bilayer of H-MoSeTe (Se-Mo-Te from the bottom) on H-MoSeTe (Te-Mo-Se from the bottom) with its upper layer shifted 5/6 of the cell's long diagonal from AbA AcA stacking, sites lettered from the bottom, anions in capitals, AbA BaB is at 1/3 by r2SCAN+rVV10 (remark: not checked against measurements) → stacking energy relative to AbA BaB 53.16 meV per unit cell, d_int (distance between the layers' facing atomic planes) 3.557 Å